DFT results

ZrTaSi2As2 (P4mm, #99) | r²SCAN | unscreened plasma frequency: 3.72 eV | v_F,rms: 5.98 ×10⁵ m/s | interconnect figure of merit ρλ: 23.3 ×10⁻¹⁶ Ω m² | smallest principal plasma frequency: 2.03 eV | maximum plasma frequency: 4.32 eV | ρλ along the most favorable axis: 17.5 ×10⁻¹⁶ Ω m²
Pd3Pt2Au4 (C2/m, #12) | r²SCAN | unscreened plasma frequency: 5.26 eV | v_F,rms: 4.96 ×10⁵ m/s | interconnect figure of merit ρλ: 10.6 ×10⁻¹⁶ Ω m² | smallest principal plasma frequency: 4.55 eV | maximum plasma frequency: 5.74 eV | ρλ along the most favorable axis: 7.91 ×10⁻¹⁶ Ω m²
Ba5Pb3 (I4/mcm, #140) | r²SCAN | unscreened plasma frequency: 0.91 eV | v_F,rms: 2.65 ×10⁵ m/s | interconnect figure of merit ρλ: 167 ×10⁻¹⁶ Ω m² | smallest principal plasma frequency: 0.68 eV | maximum plasma frequency: 1.00 eV | ρλ along the most favorable axis: 137 ×10⁻¹⁶ Ω m²
Sc5As2P2 (Cmce, #64) | r²SCAN | unscreened plasma frequency: 2.04 eV | v_F,rms: 2.05 ×10⁵ m/s | interconnect figure of merit ρλ: 26.3 ×10⁻¹⁶ Ω m² | smallest principal plasma frequency: 1.78 eV | maximum plasma frequency: 2.27 eV | ρλ along the most favorable axis: 22.1 ×10⁻¹⁶ Ω m²
UGa3 (Pm-3m, #221) | r²SCAN | unscreened plasma frequency: 5.16 eV | v_F,rms: 6.80 ×10⁵ m/s | interconnect figure of merit ρλ: 13.5 ×10⁻¹⁶ Ω m²
Sc2MgS (R3m, #160) | r²SCAN | unscreened plasma frequency: 2.76 eV | v_F,rms: 2.92 ×10⁵ m/s | interconnect figure of merit ρλ: 21.0 ×10⁻¹⁶ Ω m² | smallest principal plasma frequency: 2.39 eV | maximum plasma frequency: 2.94 eV | ρλ along the most favorable axis: 18.4 ×10⁻¹⁶ Ω m²
Mg2Ir5CuB2 (P4/mbm, #127) | r²SCAN | unscreened plasma frequency: 4.84 eV | v_F,rms: 5.66 ×10⁵ m/s | interconnect figure of merit ρλ: 12.9 ×10⁻¹⁶ Ω m² | smallest principal plasma frequency: 2.62 eV | maximum plasma frequency: 7.52 eV | ρλ along the most favorable axis: 5.66 ×10⁻¹⁶ Ω m²
La4FeSn (Immm, #71) | r²SCAN | unscreened plasma frequency: 1.89 eV | v_F,rms: 2.25 ×10⁵ m/s | interconnect figure of merit ρλ: 33.1 ×10⁻¹⁶ Ω m² | smallest principal plasma frequency: 1.82 eV | maximum plasma frequency: 2.00 eV | ρλ along the most favorable axis: 29.6 ×10⁻¹⁶ Ω m²
YRu4P2 (P4_2/mnm, #136) | r²SCAN | unscreened plasma frequency: 2.76 eV | v_F,rms: 2.40 ×10⁵ m/s | interconnect figure of merit ρλ: 17.2 ×10⁻¹⁶ Ω m² | smallest principal plasma frequency: 2.67 eV | maximum plasma frequency: 2.94 eV | ρλ along the most favorable axis: 15.6 ×10⁻¹⁶ Ω m²
BaZnGe (P-6m2) | r²SCAN | unscreened plasma frequency: 1.22 eV | v_F,rms: 2.43 ×10⁵ m/s | interconnect figure of merit ρλ: 122 ×10⁻¹⁶ Ω m² | smallest principal plasma frequency: 0.67 eV | maximum plasma frequency: 1.41 eV | ρλ along the most favorable axis: 100 ×10⁻¹⁶ Ω m²
PuRh2Au (P4/mmm, #123) | r²SCAN | unscreened plasma frequency: 4.72 eV | v_F,rms: 4.40 ×10⁵ m/s | interconnect figure of merit ρλ: 12.1 ×10⁻¹⁶ Ω m² | smallest principal plasma frequency: 4.38 eV | maximum plasma frequency: 4.88 eV | ρλ along the most favorable axis: 11.1 ×10⁻¹⁶ Ω m²
Tb2Cr2C3 (C2/m, #12) | r²SCAN | unscreened plasma frequency: 2.11 eV | v_F,rms: 2.35 ×10⁵ m/s | interconnect figure of merit ρλ: 27.1 ×10⁻¹⁶ Ω m² | smallest principal plasma frequency: 1.54 eV | maximum plasma frequency: 2.88 eV | ρλ along the most favorable axis: 14.9 ×10⁻¹⁶ Ω m²
Y2Pd4CuAs3 (P-4m2, #115) | r²SCAN | unscreened plasma frequency: 3.71 eV | v_F,rms: 4.85 ×10⁵ m/s | interconnect figure of merit ρλ: 18.7 ×10⁻¹⁶ Ω m² | smallest principal plasma frequency: 2.94 eV | maximum plasma frequency: 4.03 eV | ρλ along the most favorable axis: 15.7 ×10⁻¹⁶ Ω m²
HfNb2Cr8Al (R3m, #160) | r²SCAN | unscreened plasma frequency: 3.52 eV | v_F,rms: 3.39 ×10⁵ m/s | interconnect figure of merit ρλ: 14.3 ×10⁻¹⁶ Ω m² | smallest principal plasma frequency: 3.23 eV | maximum plasma frequency: 3.66 eV | ρλ along the most favorable axis: 13.3 ×10⁻¹⁶ Ω m²
Ni3SiS4 (C2, #5) | r²SCAN | unscreened plasma frequency: 0.65 eV | v_F,rms: 1.25 ×10⁵ m/s | interconnect figure of merit ρλ: 162 ×10⁻¹⁶ Ω m² | smallest principal plasma frequency: 0.37 eV | maximum plasma frequency: 0.97 eV | ρλ along the most favorable axis: 81.9 ×10⁻¹⁶ Ω m²
MnAg2Au8 (C2/m) | r²SCAN | unscreened plasma frequency: 6.69 eV | v_F,rms: 10.4 ×10⁵ m/s | interconnect figure of merit ρλ: 12.1 ×10⁻¹⁶ Ω m² | smallest principal plasma frequency: 6.50 eV | maximum plasma frequency: 6.81 eV | ρλ along the most favorable axis: 11.7 ×10⁻¹⁶ Ω m²
LaMgAl (P6_3/mmc, #194) | r²SCAN | unscreened plasma frequency: 2.47 eV | v_F,rms: 5.01 ×10⁵ m/s | interconnect figure of merit ρλ: 43.3 ×10⁻¹⁶ Ω m² | smallest principal plasma frequency: 2.39 eV | maximum plasma frequency: 2.64 eV | ρλ along the most favorable axis: 39.8 ×10⁻¹⁶ Ω m²
NiRhPdSn (I-4m2, #119) | r²SCAN | unscreened plasma frequency: 3.28 eV | v_F,rms: 3.13 ×10⁵ m/s | interconnect figure of merit ρλ: 18.1 ×10⁻¹⁶ Ω m² | smallest principal plasma frequency: 3.04 eV | maximum plasma frequency: 3.73 eV | ρλ along the most favorable axis: 15.1 ×10⁻¹⁶ Ω m²
Rh5Ir (Cmmm, #65) | r²SCAN | unscreened plasma frequency: 8.59 eV | v_F,rms: 5.85 ×10⁵ m/s | interconnect figure of merit ρλ: 4.15 ×10⁻¹⁶ Ω m² | smallest principal plasma frequency: 7.97 eV | maximum plasma frequency: 9.13 eV | ρλ along the most favorable axis: 3.74 ×10⁻¹⁶ Ω m²
BaMgAg2In2 (P-3m1, #164) | r²SCAN | unscreened plasma frequency: 4.74 eV | v_F,rms: 7.20 ×10⁵ m/s | interconnect figure of merit ρλ: 17.0 ×10⁻¹⁶ Ω m² | smallest principal plasma frequency: 1.96 eV | maximum plasma frequency: 5.64 eV | ρλ along the most favorable axis: 12.4 ×10⁻¹⁶ Ω m²
Ca3Zn2Sn (Cmmm) | r²SCAN | unscreened plasma frequency: 5.34 eV | v_F,rms: 7.26 ×10⁵ m/s | interconnect figure of merit ρλ: 13.2 ×10⁻¹⁶ Ω m² | smallest principal plasma frequency: 5.12 eV | maximum plasma frequency: 5.74 eV | ρλ along the most favorable axis: 11.7 ×10⁻¹⁶ Ω m²
CaPd2AsP (I4mm, #107) | r²SCAN | unscreened plasma frequency: 4.98 eV | v_F,rms: 6.80 ×10⁵ m/s | interconnect figure of merit ρλ: 13.7 ×10⁻¹⁶ Ω m² | smallest principal plasma frequency: 4.39 eV | maximum plasma frequency: 6.00 eV | ρλ along the most favorable axis: 9.98 ×10⁻¹⁶ Ω m²
Y6AgAl (I4/mmm, #139) | r²SCAN | unscreened plasma frequency: 1.94 eV | v_F,rms: 2.64 ×10⁵ m/s | interconnect figure of merit ρλ: 38.7 ×10⁻¹⁶ Ω m² | smallest principal plasma frequency: 0.55 eV | maximum plasma frequency: 2.34 eV | ρλ along the most favorable axis: 26.8 ×10⁻¹⁶ Ω m²
Nb2InB (P6_3/mmc, #194) | r²SCAN | unscreened plasma frequency: 3.01 eV | v_F,rms: 4.84 ×10⁵ m/s | interconnect figure of merit ρλ: 28.4 ×10⁻¹⁶ Ω m² | smallest principal plasma frequency: 3.00 eV | maximum plasma frequency: 3.03 eV | ρλ along the most favorable axis: 28.1 ×10⁻¹⁶ Ω m²
Ca2Pd2Bi3 (C2/m, #12) | r2SCAN+rVV10 | unscreened plasma frequency: 3.85 eV | v_F,rms: 5.77 ×10⁵ m/s | interconnect figure of merit ρλ: 20.4 ×10⁻¹⁶ Ω m² | smallest principal plasma frequency: 3.26 eV | maximum plasma frequency: 4.33 eV | ρλ along the most favorable axis: 17.1 ×10⁻¹⁶ Ω m²
Pd14PtZn (Amm2) | r²SCAN | unscreened plasma frequency: 4.41 eV | v_F,rms: 2.98 ×10⁵ m/s | interconnect figure of merit ρλ: 9.53 ×10⁻¹⁶ Ω m² | smallest principal plasma frequency: 3.60 eV | maximum plasma frequency: 4.81 eV | ρλ along the most favorable axis: 8.46 ×10⁻¹⁶ Ω m²
RhPd2PtGe2 (Pmc21) | r²SCAN | unscreened plasma frequency: 3.03 eV | v_F,rms: 4.74 ×10⁵ m/s | interconnect figure of merit ρλ: 26.8 ×10⁻¹⁶ Ω m² | smallest principal plasma frequency: 2.09 eV | maximum plasma frequency: 3.71 eV | ρλ along the most favorable axis: 18.6 ×10⁻¹⁶ Ω m²
Sr2Cu4SnAs3 (P-4m2, #115) | r²SCAN | unscreened plasma frequency: 3.62 eV | v_F,rms: 5.31 ×10⁵ m/s | interconnect figure of merit ρλ: 22.7 ×10⁻¹⁶ Ω m² | smallest principal plasma frequency: 1.63 eV | maximum plasma frequency: 4.28 eV | ρλ along the most favorable axis: 16.8 ×10⁻¹⁶ Ω m²
kappa-Zr9Mo4Co | r²SCAN | unscreened plasma frequency: 1.96 eV | v_F,rms: 1.84 ×10⁵ m/s | interconnect figure of merit ρλ: 26.4 ×10⁻¹⁶ Ω m² | smallest principal plasma frequency: 1.90 eV | maximum plasma frequency: 2.07 eV | ρλ along the most favorable axis: 23.7 ×10⁻¹⁶ Ω m²
Ca3Pd7Bi4 (C2/m) | r²SCAN | unscreened plasma frequency: 2.91 eV | v_F,rms: 4.22 ×10⁵ m/s | interconnect figure of merit ρλ: 26.6 ×10⁻¹⁶ Ω m² | smallest principal plasma frequency: 2.48 eV | maximum plasma frequency: 3.46 eV | ρλ along the most favorable axis: 19.2 ×10⁻¹⁶ Ω m²
ZrNbC2 (R-3m, #166) | r²SCAN | unscreened plasma frequency: 5.70 eV | v_F,rms: 7.03 ×10⁵ m/s | interconnect figure of merit ρλ: 10.9 ×10⁻¹⁶ Ω m² | smallest principal plasma frequency: 5.55 eV | maximum plasma frequency: 5.99 eV | ρλ along the most favorable axis: 9.91 ×10⁻¹⁶ Ω m²
Rh2IrIn4 (R-3m, #166) | r²SCAN | unscreened plasma frequency: 4.85 eV | v_F,rms: 5.95 ×10⁵ m/s | interconnect figure of merit ρλ: 13.1 ×10⁻¹⁶ Ω m² | smallest principal plasma frequency: 3.71 eV | maximum plasma frequency: 5.33 eV | ρλ along the most favorable axis: 10.5 ×10⁻¹⁶ Ω m²